DFT results

When NaLa$_2$RhO$_6$ (#14) is calculated with r2SCAN, the mean Bader charge (Na) is 0.86 e, the mean Bader charge (La) is 2.17 e, the mean Bader charge (Rh) is 1.79 e and the mean Bader charge (O) is -1.16 e.